Computed values

Q: What does PBEsol give for monoclinic SnCdCu<sub>2</sub>SeTe<sub>3</sub> (Cm)?
A: The D(E) averaged from about 0.2 eV below to about 0.2 eV above E<sub>F</sub> is 0.063 states/eV per atom, the isotropic shear modulus μ (Hill approximation) is 19.92 GPa, the Hill-averaged Young's modulus is 53.18 GPa, the VRH Poisson's ratio is 0.335, the polycrystalline longitudinal elastic wave velocity v<sub>l</sub> is 3.633 km s⁻¹ and the speed of sound (shear waves, polycrystal) is 1.810 km s⁻¹.